According to vdW-DF-C09, ordered TaPTe0.25Se0.75 (C2) (remark: doubtful: it includes the strain energy of another functional's geometry) has a mixing enthalpy with respect to Immm TaPSe and Immm TaPTe of 18.07 meV per atom.